With B3LYP-D4/C-PCM, we obtain for the first transition state in the aqueous cleavage of the Si-O bond of Si(OH)3-OSi(OH)3 (a cluster model of SiO2) by acetic acid (3 further explicit waters, etchant at 1 mol/L, associative path; at this point: Si-O forms) a Si-O distance (bond to the leaving group) of 1.653 Å, a magnitude of the imaginary frequency of 92 cm-1, a Si-O distance (forming bond) of 2.125 Å and an angle between the forming bond and the bond to the leaving group of 83 degrees.